When InGeTe3 (P-31m) is calculated with r²SCAN+rVV10, the B_0 is 27 GPa.